## Mg2BeN2(101) slab [I4/mmm, #139]
r2SCAN meta-GGA results
E_vac − E_VBM: 4.48 eV

## Co3Se4 [C2/m]
r²SCAN+rVV10 results
net spin moment: 0.00 μ_B/atom

## Cu6HfTaTe7I [R3m, #160]
r2SCAN meta-GGA results
calculated smallest direct gap: 1.65 eV

## IrPd2Ag [P4/mmm]
r2SCAN meta-GGA results
crystallographic density D_x: 13.91 g/cm3
energy relative to the most stable decomposition products: 135 meV per atom
E_coh: 4.45 eV atom⁻¹
density of states at the Fermi energy: 0.80 per eV per atom